Simulation summary

SrScCuTe3 [Cmcm] was studied in r2SCAN meta-GGA, where its lattice constant a equals 4.260 Å, its lattice constant b equals 14.38 Å and its lattice constant c equals 10.99 Å.